With r2SCAN, we obtain for interstitial H near the interface of monoclinic HfO2(001) on amorphous SiO2 (4.4 Å into the amorphous SiO2 from interface 2, bonded to 1 O at charge +1, bonded to 1 Si at charge -1) (remark: one site in one model; a metastable level in HSE06; its depth differs with its charge; the same calculation in HSE06 missed its lab check) an ε(+1/0) − E_VBM (monoclinic HfO2) of 3.81 eV.